Calculated properties

Crystal, Space group, Case, Theory, Remark, Highest zone-center phonon [cm-1]
intermetallic LaNiBi, "F4̄3m, no. 216", -, AM05, without LO-TO splitting, 143
La2CuBiS5, Ima2, -, DFT (r2SCAN), without LO-TO splitting, 354
LiNi₂Si (lithium nickel silicide), "Fm3̄m, no. 225", -, hybrid DFT (HSE06), without LO-TO splitting, 516
MgTe, R-3m, -0.5% biaxial strain in the (0001) plane, r2SCAN+D3(BJ), without LO-TO splitting, 266